- trigonal ZnCdMgSe$_{3}$ (P3m1): MACE-MPA-0 (machine-learned potential) lowest optical phonon at the zone centre (negative if imaginary) 36.54 cm⁻¹
- orthorhombic Ta$_{3}$WC$_{4}$ (Amm2): PET-OMAD-S (machine-learned potential) lowest optical phonon at the zone centre (negative if imaginary) 79.27 cm⁻¹
- trigonal Ti$_{2}$Nb$_{3}$HfN$_{6}$ (P3m1): PBEsol lowest optical phonon at the zone centre (negative if imaginary) 73.80 cm⁻¹, resistivity from phonons at 300 K (in the basal plane) 56.62 μΩ cm, resistivity from phonons at 300 K (along c) 74.76 μΩ cm, electron-phonon coupling constant λ 0.451, electrons' mean free path at 300 K 4.206 nm
- cubic barium aluminum niobate (Fm$\bar{3}$m), in the Ba$_{2}$AlBiO$_{6}$ lattice: PBEsol lowest optical phonon at the zone centre (negative if imaginary) 118.3 cm⁻¹